First-principles data

| Crystal | Space group | System | Method | Remark | Result |
|---|---|---|---|---|---|
| Ba2AgAl2O6 | C2/m | - | r²SCAN | - | N(E) within ~0.4 eV of EF 0.188 states/eV per atom |
| TaMo3Ru10Co2 | I4/mmm | - | N12 | - | N(E) within ~0.4 eV of EF 1.023 states/eV per atom |
| CaRuCoO6 | P-31m | - | BEEF-vdW | - | N(E) within ~0.4 eV of EF 0.580 states/eV per atom; spin polarisation of the electronic states near the Fermi level -34.23 %; largest local spin magnetic moment μ_spin 1.054 μ_B |
| Zr4CoRh5Sn4 | Pm | - | r²SCAN | doubtful: the average over energy may be far from the value at the Fermi level itself, and can even change the other way | N(E) within ~0.4 eV of EF 0.419 states/eV per atom |
| Li5MnPt6 | Immm | AFM, alternating (110) planes | r²SCAN | - | N(E) within ~0.4 eV of EF 0.382 states/eV per atom; largest local spin magnetic moment μ_spin 3.827 μ_B |
| IrRh3Al12 | Imm2 | shear strain of +1.8% between the [100] and [001] directions | r²SCAN | - | N(E) within ~0.4 eV of EF 0.188 states/eV per atom; strain energy per atom 0.836 meV per atom; stress in shear 0.954 GPa |
| TiNb3SSe7 | Pm | - | r2SCAN+D3(BJ) | doubtful: a missing or small moment may come from starting with too little spin, or none | N(E) within ~0.4 eV of EF 0.514 states/eV per atom; spin polarisation of the electronic states near the Fermi level 17.85 %; largest local spin magnetic moment μ_spin 0.469 μ_B |
| NbCo2 | I41/amd | - | r²SCAN | - | N(E) within ~0.4 eV of EF 0.685 states/eV per atom |
| MoGa2 | P6222 | - | mBEEF | - | N(E) within ~0.4 eV of EF 0.400 states/eV per atom |
| HfPd6Ag | Cmmm | ordered variant in P4/mmm | BEEF-vdW | - | N(E) within ~0.4 eV of EF 0.786 states/eV per atom |
| HfCo6Ge6 | P6/mmm | +1.6% biaxial strain in the (10-10) plane | r²SCAN | - | N(E) within ~0.4 eV of EF 0.606 states/eV per atom; strain energy per atom 8.418 meV per atom; mean biaxial stress (tension positive) 6.371 GPa |
| Sc4Hf2TlIn | P4/mmm | +1.5% (001) biaxial strain | r2SCAN+SOC | - | N(E) within ~0.4 eV of EF 0.943 states/eV per atom |
| La2Ag3Al | Fmmm | shear strain of +2.25% between the [001] and [010] directions | r²SCAN | - | N(E) within ~0.4 eV of EF 0.757 states/eV per atom; strain energy per atom 0.983 meV per atom; stress in shear 0.575 GPa |
| CdCoF5 | Immm | spins ferromagnetic | LDA | - | N(E) within ~0.4 eV of EF 0.577 states/eV per atom; spin polarisation of the electronic states near the Fermi level -77.50 %; largest local spin magnetic moment μ_spin 2.899 μ_B |
| Mo3ReS6Te2 | Cm | under 2 GPa pressure | LDA | - | N(E) within ~0.4 eV of EF 0.251 states/eV per atom |
| Mg8Pd2Ag4SnSi | C2/m | under 9 GPa pressure | PBEsol | - | N(E) within ~0.4 eV of EF 0.271 states/eV per atom |